According to r2SCAN+rVV10 shifted to the HSE06 gap, yttrium sesquichloride in C2/m, No. 12 has a theoretical absorption threshold measured from the band-gap energy of 0.12 eV, a threshold energy for direct absorption of 10 per micrometer of 1.42 eV, a direct-transition absorption coefficient α(589 nm) of 19 per μm and an ideal solar cell efficiency for a 0.5 μm thick absorber with direct absorption only of 29.7 %.

According to r2SCAN+rVV10 shifted to the HSE06 gap, TlCdTeBr in P3m1 has a theoretical absorption threshold measured from the band-gap energy of 0.19 eV, a threshold energy for direct absorption of 10 per micrometer of 2.97 eV, a direct-transition absorption coefficient α(589 nm) of 0.00 per μm and an ideal solar cell efficiency for a 0.5 μm thick absorber with direct absorption only of 13.7 %.